Computed values

r²SCAN+rVV10 predicts that the etch step (*Si)2(*SiCl)SiCl → the surface without it + SiCl2(g) (SiCl2 leaving, with its neighbour's Cl; doped with As; As in place of a subsurface Si, two bonds from the site) on Si(100)-(2×1), with one Cl on each dimer atom (1.18 nm² cell) (remark: the saddle covers only part of the step; so low a frequency is only rough) has a lower bound on the imaginary frequency of the transition state of 54 cm^-1.

rev-vdW-DF2 + harmonic transition-state theory predicts that outward diffusion of S on Si-terminated TiSi2 (C49) (021) (axes a < c < b, 1.2 S atoms/nm², from its most stable site 2.37 to 4.73 Å deep to that up to 2.37 Å deep) (remark: not checked against measurements; the real surface would probably be partly covered by its own adatoms; metastable, as a structure with a displaced host atom lies over 1 eV lower) has a common logarithm of the first-order rate constant (s⁻¹) at 200 °C of 2.2, a common logarithm of the first-order rate constant (s⁻¹) at 300 °C of 4.1 and a common logarithm of the first-order rate constant (s⁻¹) at 400 °C of 5.4.